Calculated properties

Q: What does MACE-MPA-0 (machine-learned potential) give for a (100)-oriented Pd2GaSb surface (#31) (7.4 Å thin film)?
A: The surface energy is 0.87 J/m².